DFT results

OH-terminated α-cristobalite SiO₂(101) bearing 4.9 single Si–OH groups per square nanometer, C atom (in C5MoO5; bonded to O and Mo; C-O 1.15 Å, C-Mo 2.04 Å; one of 4 alike) of the adsorbed product of the step Mo(CO)6 → Mo(CO)5* + CO, coverage = 0.61/nm2 by HSE06 ΔSCF on r2SCAN+rVV10 geometries (remark: its lab check passed, but had no case like this; the product may have lower forms) → C 1s core-level binding energy (CLBE, from the surface's pre-adsorption vacuum level, aligned to one measured peak) 292.66 eV
hydroxylated m-HfO₂(-111) slab with 2.3 singly coordinated and 2.3 bridge-bonded OH groups per nm² of surface, C atom (bonded to 3 H and C; one of 3 alike) of intact adsorbed GaEt3, coverage = 0.76/nm2 by PBEsol ΔSCF on r2SCAN+rVV10 geometries (remark: its lab check passed, but had no case like this) → C 1s core-level binding energy (CLBE, from the surface's pre-adsorption vacuum level, aligned to one measured peak) 289.42 eV